wurtzite CdS (P63mc), Ru on Cd's site by r2SCAN+rVV10 => nearest-neighbour Ru–S distance, charge state +1 2.29 Å, Ru displacement from the ideal lattice site, charge state +1 0.12 Å, nearest-neighbour Ru–S distance, charge state -1 2.39 Å, Ru displacement from the ideal lattice site, charge state -1 0.02 Å